Calculated properties

Compound & Space group & Case & Functional & Cleaving energy [J m⁻²] \\
\hline
Ge2CO2 & I-4m2 & sheet, 5 layers & SevenNet-0+D3(BJ) (machine-learned potential) & 0.50 \\